Computed values

We ran r2SCAN on Si substitution for Ni at the (111) TB in MnP-type NiSi (segregation site: Ni, 0.7 Å from the GB plane, GB area per antisite atom 1.14 nm²) (remark: not checked against measurements) and found that its segregation energy relative to a substitutional site in bulk NiSi (negative = favorable segregation) is -1.32 eV.